rhombohedral InAgNa₂F₆ in No. 146 was studied in r2SCAN, where its hydrostatic pressure coefficient of the energy gap equals -17.6 meV/GPa, its calculated band-gap deformation potential dE_g/d ln V equals 0.81 eV, its calculated change in the smallest direct energy gap per unit volumetric strain equals 0.71 eV and its bulk modulus under hydrostatic loading equals 46.0 GPa.

Within r²SCAN+rVV10, monoclinic Ta₃In₂Cl₉ in No. 12 is found to have a hydrostatic pressure coefficient of the energy gap of -39.3 meV/GPa, a calculated band-gap deformation potential dE_g/d ln V of 0.81 eV, a calculated change in the smallest direct energy gap per unit volumetric strain of 0.88 eV and a bulk modulus under hydrostatic loading of 20.7 GPa.

orthorhombic NbCuK₂Se₄ in No. 70 was studied in r²SCAN+rVV10, where its hydrostatic pressure coefficient of the energy gap equals -14.2 meV/GPa, its calculated band-gap deformation potential dE_g/d ln V equals 0.31 eV, its calculated change in the smallest direct energy gap per unit volumetric strain equals 0.02 eV and its bulk modulus under hydrostatic loading equals 21.4 GPa.

Within r²SCAN+rVV10, monoclinic ScCuSrTe₃ in No. 11 is found to have a hydrostatic pressure coefficient of the energy gap of -20.7 meV/GPa, a calculated band-gap deformation potential dE_g/d ln V of 0.90 eV, a calculated change in the smallest direct energy gap per unit volumetric strain of 0.90 eV and a bulk modulus under hydrostatic loading of 43.2 GPa.

Within r²SCAN+U, trigonal MnBiSbO₆ in No. 163 is found to have a hydrostatic pressure coefficient of the energy gap of -8.7 meV/GPa, a calculated band-gap deformation potential dE_g/d ln V of 1.30 eV, a calculated change in the smallest direct energy gap per unit volumetric strain of 1.41 eV, a d ln μ/d ln V of the magnetic moment μ of 0.35 and a bulk modulus under hydrostatic loading of 149 GPa.

Within r²SCAN+U, trigonal Fe₂YBa₃O₉ in No. 156 is found to have a hydrostatic pressure coefficient of the energy gap of -6.8 meV/GPa, a calculated band-gap deformation potential dE_g/d ln V of 0.80 eV, a d ln μ/d ln V of the magnetic moment μ of 0.52 and a bulk modulus under hydrostatic loading of 119 GPa.

trigonal Cd₂Na₁₄O₉ in No. 147 was studied in r2SCAN, where its hydrostatic pressure coefficient of the energy gap equals 46.9 meV/GPa, its calculated band-gap deformation potential dE_g/d ln V equals -2.62 eV, its calculated change in the smallest direct energy gap per unit volumetric strain equals -2.62 eV and its bulk modulus under hydrostatic loading equals 55.9 GPa.

Within r2SCAN, monoclinic HgS₂O₇ in No. 14 is found to have a hydrostatic pressure coefficient of the energy gap of 53.2 meV/GPa, a calculated band-gap deformation potential dE_g/d ln V of -1.13 eV, a calculated change in the smallest direct energy gap per unit volumetric strain of -1.35 eV and a bulk modulus under hydrostatic loading of 21.3 GPa.